Within r2SCAN+rVV10, the band of the skeletal bend at NH bonded to three Ti (mixed with the antisymmetric Ti-N stretch of NH bonded to three Ti; Ti-N stretch of NH bonded to three Ti; 21 modes per cell) on TiN(111), with a full layer of NH in the places of the next N (0.9 nm² cell) (remark: an idealized termination; less sure, as it couples to atoms that were held) is found to have a participation of the named motion in the band of 64 %.